Simulation summary

HfMg<sub>4</sub>O<sub>8</sub>Sn (space group P2/m); hybrid DFT (HSE06); calculated lowest direct bandgap: 5.257 eV
ordered HgTe<sub>0.5</sub>S<sub>0.5</sub> (space group R-3m); DFT-PBE; heat of formation: -0.3 eV atom⁻¹
BaSrTi2O6 (space group Cm), +1.5% biaxial strain in the (001) plane; DFT (r2SCAN); static dielectric constant: 81 [experiment: unstrained Ba0.5Sr0.5TiO3 (alloy, Pm-3m): static permittivity 1908 (at 1 kHz)]
CaLiN (space group Pnma), -1% isotropic strain within the (001) plane; DFT-PBEsol (remark: without LO-TO splitting); maximum zone-center phonon frequency (no LO-TO splitting): 645 cm-1
GaSn<sub>11</sub> (space group Cm), -2.4% isotropic strain within the (001) plane; MACE-MPA-0 (machine-learned potential); average volume per atom: 27 Å³/atom
C<sub>2</sub>Ge<sub>5</sub>Pb (space group P3m1), under 4 GPa pressure; DFT-PBEsol; relative volume change: -4.006 %
BCSi (space group P-6m2); PET-OMat-S (machine-learned potential); average volume per atom: 10 Å³/atom
ordered CdSe<sub>0.5</sub>Te<sub>0.5</sub> (space group R3m); Stillinger-Weber (force field); Hill shear modulus: 24.30 GPa; E<sub>Hill</sub>: 62.26 GPa; elastic tensor component C<sub>11</sub>: 81.61 GPa; elastic tensor component C<sub>12</sub>: 31.44 GPa; elastic tensor component C<sub>13</sub>: 28.70 GPa; elastic tensor component C<sub>33</sub>: 86.11 GPa
Na2TaNbO6 (space group P4/mmm); DFT-PBEsol; heat of formation: -2.6 eV atom⁻¹
Co<sub>5</sub>Fe (space group Cm), under +1.8% shear between [001] and [010]; DFT-PBEsol; total magnetic moment per atom: 1.7 μB per atom
rhombohedral perovskite KNbO<sub>3</sub>; DFT (r2SCAN); elastic tensor component C<sub>44</sub>: 35.00 GPa; VRH Poisson's ratio: 0.335; v<sub>L</sub> (polycrystal): 6.404 km s⁻¹; transverse sound velocity v<sub>t</sub> of the polycrystalline aggregate: 3.188 km s⁻¹; Debye temperature from elastic wave velocities: 452.9 K
ordered InTe<sub>0.375</sub>Se<sub>0.375</sub>S<sub>0.25</sub> (space group P3m1); PET-OMat-S+D3(BJ) (machine-learned potential); elastic tensor component C<sub>44</sub>: 8.71 GPa
ordered AgAlSe<sub>0.5</sub>S<sub>1.5</sub> (space group C2), +1.5% isotropic strain within the (001) plane; DFT-PBEsol; longest Ag bond length in the first coordination shell: 2.630 Å; out-of-plane strain normal to (001): -1.807 %
ZrTiN (space group Pmn21); DFT (r2SCAN); N(E) within ~0.2 eV of E<sub>F</sub>: 0.456 states/eV per atom
N<sub>4</sub>SiZr<sub>2</sub> (space group I-42d); WC; calculated E<sub>g</sub>: 1.3 eV
Au<sub>5</sub>Ca (space group P6/mmm); DFT-PBEsol; heat of formation: -0.4 eV atom⁻¹
SnPb3Te4 (space group Pm-3m); DFT (LDA) (remark: doubtful); Hill shear modulus: 31.98 GPa; E<sub>Hill</sub>: 78.88 GPa; elastic tensor component C<sub>11</sub>: 140.4 GPa; elastic tensor component C<sub>12</sub>: 3.75 GPa; elastic tensor component C<sub>44</sub>: 18.17 GPa; VRH Poisson's ratio: 0.233
Sn3Si5 (space group Cmm2); DFT (LDA) (remark: doubtful: it includes the strain energy of another functional's geometry); heat of formation: 0.1 eV atom⁻¹
Co<sub>7</sub>Ge<sub>6</sub>Hf<sub>4</sub> (space group Im-3m), -4.5% isotropic strain within the (001) plane; DFT-PBE; calculated E<sub>g</sub>: 0.0 eV
As<sub>2</sub>GaIn<sub>2</sub>N (space group P3m1); PET-OMAD-S (machine-learned potential) (remark: without LO-TO splitting); maximum zone-center phonon frequency (no LO-TO splitting): 507 cm-1
HfN<sub>6</sub>Ti<sub>2</sub>Zr<sub>3</sub> (space group P-3m1); DFT-PBEsol; lattice constant a: 3.139 Å; c: 15.35 Å; ρ<sub>calc</sub>: 8.016 g cm⁻³; average nearest-neighbour interatomic distance: 2.195 Å; shortest bond length from N to its first coordination sphere: 2.149 Å; longest N bond length in the first coordination shell: 2.280 Å
ordered InP<sub>0.5</sub>As<sub>0.5</sub> (space group P-4m2); hybrid DFT (HSE06); calculated lowest direct bandgap: 0.703 eV
GeO<sub>6</sub>SiW (space group P2), +2% isotropic strain within the (001) plane; PET-MAD-S 1.6 (machine-learned potential); average volume per atom: 16 Å³/atom
Cs3CdCl5 (space group I4/mcm), on the lattice of Cs3ZnCl5; DFT-PBE; effective mass of electrons: 0.53 mₑ
CeO<sub>2</sub> (space group I4<sub>1</sub>/amd); DFT (LDA); heat of formation: -3.6 eV atom⁻¹ [experiment: CeO2 (Fm-3m): formation enthalpy -3.7612 eV/atom (298 K)]
CdMg<sub>3</sub>Te<sub>6</sub>Zn<sub>2</sub> (space group Pm); DFT-PBE; m<sub>h</sub>* (harmonic average over directions): 0.276 mₑ
AlLiNb<sub>2</sub>O<sub>6</sub> (space group Pmm2); DFT (r2SCAN); N(E) within ~0.2 eV of E<sub>F</sub>: 0.342 states/eV per atom
Nb<sub>3</sub>Si (space group Pm-3m); DFT (r2SCAN); mean carrier speed at the Fermi energy: 3.100 10⁵ m/s
K5AgTe3 (space group P-62m); PET-OMat-S (machine-learned potential); average volume per atom: 45 Å³/atom
ordered Hf<sub>0.25</sub>Zr<sub>0.25</sub>Ti<sub>0.5</sub>O<sub>2</sub> (space group Imm2); DFT-PBEsol; calculated lowest direct bandgap: 2.404 eV
AlIn2GaO6 (space group R3); MACE-MPA-0+D3(BJ) (machine-learned potential); min. optical phonon freq. at Γ (imag. as negative): 137.7 cm-1
Ca<sub>6</sub>FeO<sub>12</sub>V<sub>3</sub> (space group R32); DFT (r2SCAN); total magnetic moment per atom: 0.4 μB per atom